DFT results

* Hf3ScZn2Al6 intermetallic [No. 160]: MS0 calculated band-gap energy 0.00 eV
* LiCrSe2 [R-3m], (11-20) surface, 7.3 Å film: DFT (r2SCAN) total magnetic moment per atom 0.75 μB per atom